{"formula": "corundum (Al2O3)", "case": "F–Ga complex (F(O)–Ga(Al)), charge 0, spin 1/2, about C1 symmetry, nucleus: Ga with 5 O at 1.93 to 2.25 Å, part of the defect and with the most spin", "xc": "HSE06", "remark": "this charge is never the stable one", "quadrupole coupling eQVzz/h of ⁶⁹Ga [MHz]": 16.6, "field-gradient asymmetry η": 0.22, "net spin on the atom (in its Voronoi cell) [electrons]": 0.478, "net s spin on the atom (in its PAW sphere) [electrons]": 0.358, "net p spin on the atom (in its PAW sphere) [electrons]": 0.089, "net d spin on the atom (in its PAW sphere) [electrons]": 0.002}
{"formula": "SiH3Cl(ads) → SiH2Cl(ads) + H(ads) on WSi2(112) (tetragonal, Si termination, Br precoverage 6.4 nm⁻²)", "case": "slab area 1.24 × 10⁻¹⁴ cm² per cell", "xc": "harmonic transition-state theory on r²SCAN+rVV10//rev-vdW-DF2", "remark": "the same calculation in rev-vdW-DF2 missed its lab check on clean surfaces' barriers; the layer has a lower arrangement that the search missed; the surface itself rearranges; the layer rearranges into a higher form than its reference, and a lower one may exist", "log10 of the reaction probability per collision from the gas (300 °C, if the layer doesn't block it)": -10.9}
{"formula": "cubic HfC", "sg": "No. 225", "case": "migration of the Re interstitial", "xc": "r²SCAN", "Bader charge of Re (at the transition state) [e]": 0.59, "magnetic moment of Re (at the transition state) [μB]": 0, "relaxation volume (at the transition state) [Å³]": 27.0, "shortest Re-C distance (at the transition state) [Å]": 1.92, "shortest Re-Hf distance (at the transition state) [Å]": 2.23}
{"formula": "slab model of the monoclinic HfO2 (-101) surface (P21/c, free-standing, 8 cation layers)", "case": "H2O adsorbed on both faces, 3 per 35 Å² on each", "xc": "r²SCAN+rVV10", "remark": "not checked against measurements", "mean cation Bader charge in cation layer 1 (counted from the surface, mean of both faces) [e]": 2.67, "mean cation Bader charge in cation layer 2 (counted from the surface, mean of both faces) [e]": 2.65, "mean cation Bader charge in cation layer 3 (counted from the surface, mean of both faces) [e]": 2.65, "mean cation Bader charge in cation layer 4 (counted from the surface, mean of both faces) [e]": 2.65}
{"formula": "initially unpassivated NbN(100) with hydrogen adsorbed to an areal density of 7.7 atoms/nm²", "case": "removal of one surface atom as NbH(g), periodic surface cell, 0.78 nm² in area", "xc": "rev-vdW-DF2//r²SCAN+rVV10", "remark": "not checked against measurements; a rebuilt layer, which a real surface needn't reach; an upper bound", "removal energy (at the easiest site found, with any ligands taken from the surface) [eV]": 8.98}
{"formula": "amorphous InGaZnO4 surface model (OH coverage = 6.9 nm⁻²)", "case": "band of the bend of OH bonded to two Zn (one mode per cell) at the reacting site before the step O-H* + WF6 → O-WF5* + HF, computational cell 1.2 nm² in area", "xc": "r²SCAN+rVV10", "remark": "such values missed their lab check in r2SCAN+rVV10; one small patch, and a learned potential made the glass", "harmonic wavenumber [cm-1]": 766, "harmonic wavenumber with D in place of H [cm-1]": 567}
{"formula": "amorphous InGaZnO_x (In/Ga/Zn molar ratio 4/1/1)", "case": "In atom (bonded to 4 O; to 5 O without the defect; 2.04 Å from the defect) at an O vacancy with one H 2.5 Å away (charge -1; as H on metal; the missing O was bonded to 4 In; the metals nearest to the vacant site are In at 1.9 Å, In at 2.0 Å, In at 2.0 Å, In at 2.4 Å and In at 3.7 Å)", "xc": "HSE06 on r²SCAN geometries", "remark": "such values missed their lab check, which had only other elements; a learned potential made the glass; the structure isn't a minimum in HSE06; it may ionize in a larger cell; metals trap two of the electrons, and in HSE06 such forms are almost never as stable as charge +1; includes a lasting rearrangement of the glass", "quadrupole coupling C_Q of ¹¹⁵In [MHz]": 197}
{"formula": "the aqueous cleavage of the Si-O bond of Si(OSiH3)2(OH)-OH (a cluster model of SiO2) by two HF", "case": "3 further explicit waters, etchant at 1 mol/L, its parts already together, associative path", "xc": "ωB97M-V/C-PCM//B3LYP-D4", "remark": "this method missed its lab check; in ωB97M-V/SMD it lies below a neighboring minimum, so is no barrier from that side", "Gibbs energy of the second transition state relative to the separated reactants (H transfer, 25 °C) [kJ/mol]": 51.6}
{"formula": "bcc Mo(110) / 4 atomic planes of CsCl-type NiAl(110) / bcc Mo(110) junction", "case": "bottom/middle/top, surface cell ratio 6:4:6, ε_max = 3.1%, in-plane rotation of close-packed rows between adjacent crystals 16° (lower interface), 16° (upper interface)", "xc": "r²SCAN", "remark": "an idealized interface", "interlayer spacing (between the NiAl and the upper Mo) [Å]": 2.30, "shortest Al-Mo distance (between the NiAl and the upper Mo) [Å]": 2.69, "shortest Ni-Mo distance (between the NiAl and the upper Mo) [Å]": 2.59}
{"formula": "one Ni adatom at the triangular-microfaceted B step of the Al(111) surface", "xc": "transition-state theory on RPBE with r²SCAN+rVV10's prefactor", "remark": "the same calculation in r2SCAN+rVV10 missed its lab check on barriers; the adatom is metastable, as it's lower once it enters or rearranges the surface; the prefactor is assumed, and may be tenfold off; only a scale, as the barrier is under 3 kT", "rate per path of descending the step by exchange (25 °C) [s⁻¹]": 1.3e+12, "rate per path of descending the step by exchange (100 °C) [s⁻¹]": 1.6e+12, "rate per path of descending the step by exchange (250 °C) [s⁻¹]": 2e+12, "rate per path of descending the step by exchange (400 °C) [s⁻¹]": 2.2e+12}
{"formula": "antipolar orthorhombic (Pbca) HfO2 with Mg on 6.25% of the cation sites and Mo on 6.25% of the cation sites", "case": "stress-free, one quasi-random Hf28Mg2Mo2O64 cell", "xc": "GGA-PBEsol", "remark": "not checked against measurements", "shortest edge of the pseudocubic cell [Å]": 4.972, "middle edge of the pseudocubic cell [Å]": 5.037, "longest edge of the pseudocubic cell [Å]": 5.198}
{"formula": "Al(CH3)Cl* → AlCl* + CH3* on the (110) face of RhAl, Al/Rh-terminated, with 5.9 Al(CH3) nm⁻² preadsorbed", "case": "slab area 1.01 × 10⁻¹⁴ cm² per cell", "xc": "optB88-vdW//rev-vdW-DF2", "remark": "this method puts whole depositions too far uphill; the layer rearranges into a higher form than its reference, and a lower one may exist", "reaction energy (each species adsorbed separately) [eV]": 1.33}
{"formula": "MgO", "case": "substitutional Re on the Mg site, charge +1, spin 1, about D4h symmetry, nucleus: O with 1 Re at 2.06 Å and 5 Mg at 2.14 to 2.17 Å, 2.06 Å from the atom with the most spin, mean of 2 alike", "xc": "r²SCAN on HSE06 geometries", "remark": "in a test radical the isotropic part was over 25% off the all-electron value", "isotropic ¹⁷O hyperfine coupling a [MHz]": -8.80, "axial ¹⁷O hyperfine coupling b (A∥ = a + 2b) [MHz]": 4.56}
{"formula": "Si(100)-(2×1) with every dimer capped by one OH and one H, the OH groups aligned on one side of the row", "case": "N atom (in a molecule with no bond to the surface; bonded to H, N and C) of intact adsorbed benzotriazole, adsorbed at a surface density of 0.85 × 10¹⁴ per cm²", "xc": "r²SCAN on r²SCAN+rVV10 geometries", "remark": "the surface is metastable, as it has a lower form", "Bader charge of N (ground state) [e]": -0.87}
{"formula": "As2Se3", "sg": "C2/m", "case": "Bi on Se's site, on the 4i site with 3 As neighbours at a mean 2.58 Å", "xc": "DD-RSH-CAM", "distance from the Bi atom to its nearest neighbour, Se (charge +3) [Å]": 2.74, "displacement of the Bi atom from the lattice site (charge +3) [Å]": 1.23, "distance from the Bi atom to its nearest neighbour, Se (charge +1) [Å]": 2.70, "displacement of the Bi atom from the lattice site (charge +1) [Å]": 0.82, "distance from the Bi atom to its nearest neighbour, As (charge -1) [Å]": 2.80, "displacement of the Bi atom from the lattice site (charge -1) [Å]": 0.46}
{"formula": "m-ZrO2", "case": "C–Sr complex (C(O)–Sr(Zr)), ground-state configuration in each charge state", "xc": "HSE06", "remark": "not checked against measurements", "relaxation volume (charge 0) [Å³]": 13.8, "slope of the formation energy with tensile biaxial strain in the (001) plane (charge 0) [meV/%]": -136, "slope of the formation energy with tensile strain under uniaxial stress along [100] (charge 0) [meV/%]": -64}